Computed values

low-density amorphous InGaZnO4 (5.24 g/cm³), In atom (bonded to 6 O; 3.25 Å from the defect) at interstitial H (charge -1; as a hydroxyl; nearest metals Zn at 2.3 Å, Zn at 2.6 Å, In at 2.9 Å, In at 3.0 Å and In at 3.3 Å) | DFT (r2SCAN) (remark: not checked against measurements; a learned potential made the glass; metals trap two of the electrons, and in HSE06 such forms are almost never as stable as charge +1; without the cell's charged background, about 0.2 eV higher per unit of positive charge; with the core hole its sign may differ) | initial-state contribution to the In 1s binding energy shift from the average over In atoms in the defect-free film: -0.37 eV | In 1s binding energy shift without final-state effects, relative to the same atom in the absence of the defect: 0.21 eV